{"formula": "fcc aluminium", "case": "at p = 6 GPa", "xc": "DFT (PBE)", "electronic density of states near the Fermi level (within about 0.2 eV) [states/eV per atom]": 0.368, "mean Fermi speed [10⁵ m/s]": 14.77}
{"formula": "Mn4FeGaO7", "sg": "P6_3/mmc", "xc": "PBE+U", "net magnetization [Bohr magnetons per atom]": 0.00}
{"formula": "Sc2SeTe2", "case": "sheet", "xc": "HSE06 hybrid DFT", "calculated lowest direct bandgap [eV]": 1.682}
{"formula": "Hg6SSe5", "sg": "R3", "case": "on the lattice of Cd6SSe5", "xc": "SevenNet-l3i5 (machine-learned potential)", "Hill shear modulus [GPa]": 10.47, "modulus of elasticity (Hill average) [GPa]": 29.31, "elastic stiffness c11 [GPa]": 63.53, "elastic stiffness c12 [GPa]": 45.21, "elastic stiffness c13 [GPa]": 38.01, "elastic stiffness c33 [GPa]": 71.48}